First-principles data

tetragonal TlHg2AsBr2 [#122]
functional: HSE06 hybrid DFT
calculated band gap: 1.71 eV

OsOCl4 [I4]
functional: DFT (PBE)
atomic volume: 34.1 Å^3/atom

Li3TlF6 [R3]
functional: r2SCAN meta-GGA
magnetic moment: 0.00 μB/atom

ThNiSn [P63mc]
functional: r2SCAN meta-GGA
D_calc: 9.94 g cm⁻³
decomposition energy (negative if stable): 103 meV/atom
cohesive energy: 5.25 eV per atom
D(EF): 0.10 per eV per atom

triclinic RbCrI3 [#2]
functional: r2SCAN+rVV10
decomposition energy (negative if stable): 29 meV/atom

YNiO3 [Pnma], double counting: following, kelvin: 600
functional: PBEsol+DMFT at 600 K
smaller of the magnetic-ion shares of the valence and conduction band edge states in DMFT, taken as 0 when no gap exists or a wide band sets it: 0.0 %

orthorhombic iron(II) fluoride (FeF2) [#74]
functional: r2SCAN+U
magnetic moment: 0.00 μB/atom
experimental value: FeF2 (amorphous): saturation moment per atom 1.3 μB (film, approximate; saturated at high field, below 21 K, magnetization)

triclinic (S2N2)(SF2)2 [#2]
functional: r2SCAN+D4
calculated band gap: 1.94 eV

cubic cesium strontium chloride
functional: HSE06 hybrid DFT
calculated direct band gap: 6.60 eV

W4MnB5 [Cmcm]
functional: r2SCAN meta-GGA
D_calc: 13.95 g cm⁻³
decomposition energy (negative if stable): 17 meV/atom
cohesive energy: 6.99 eV per atom
D(EF): 0.33 per eV per atom

hexagonal Lu2Os3Al [#194], non-spin-polarized
functional: r2SCAN meta-GGA
D_calc: 15.15 g cm⁻³
cohesive energy: 6.58 eV per atom
D(EF): 0.87 per eV per atom

Heusler Au2HfIn
functional: r2SCAN meta-GGA
magnetic moment: 0.00 μB/atom

tetragonal UMg2Au2 [#139]
functional: DFT (PBE)
D_calc: 10.29 g cm⁻³
decomposition energy (negative if stable): 257 meV/atom
cohesive energy: 3.30 eV per atom
D(EF): 1.26 per eV per atom

cubic Sc3Pb [#221]
functional: DFT (PBE)
maximum atomic magnetic moment μ_max: 0.54 μB
saturation magnetisation μ_0M_s: 0.27 T
magnitude of the spin polarization at the Fermi level: 26 %
energy of the lowest non-ferromagnetic order relative to the ferromagnetic state: 26 meV per magnetic atom

orthorhombic Li3Y5W2B20 [#65]
functional: r2SCAN meta-GGA
bulk modulus B: 172 GPa

orthorhombic RbSb2O3Br [#42], element: Sb
functional: r2SCAN+rVV10
site-to-site spread in ¹²¹Sb Mössbauer isomer shift (max − min): 0.00 mm/s
¹²¹Sb quadrupole coupling constant: 14.58 mm/s